Formula; Theory; Remark; Adatom hop rate per path along the second-easiest diffusion direction at 25 °C [s⁻¹]; Adatom hop rate per path along the second-easiest diffusion direction at 100 °C [s⁻¹]; Adatom hop rate per path along the second-easiest diffusion direction at 250 °C [s⁻¹]; Adatom hop rate per path along the second-easiest diffusion direction at 400 °C [s⁻¹]
a single Au adatom on W(100); transition-state theory on PBEsol with r2SCAN+rVV10's prefactor; the same calculation in r2SCAN+rVV10 missed its lab check on barriers; 530; 40000; 5.6e+06; 8.6e+07
single antimony adatom on a bare InAs(110) surface; transition-state theory on HSE06//r2SCAN+rVV10 with r2SCAN+rVV10's prefactor; the same calculation in r2SCAN+rVV10 missed its lab check on barriers; 2.1e-05; 0.058; 490; 74000
a single Ta adatom on Ru(10-10); transition-state theory on RPBE with PBEsol's prefactor; "the same calculation in r2SCAN+rVV10 missed its lab check on barriers; the slab's magnetism may be an artefact"; 1.1e-09; 1.9e-05; 1.3; 610
Sn adatom on Mo(211); transition-state theory on r2SCAN+rVV10; "this method missed its lab check on barriers; the slab's magnetism may be an artefact"; 6.1e-17; 3.5e-11; 0.00013; 0.56
Na adatom on Cu(110); transition-state theory on PBEsol with r2SCAN+rVV10's prefactor; the same calculation in r2SCAN+rVV10 missed its lab check on barriers; 380000; 9e+06; 3.3e+08; 2.5e+09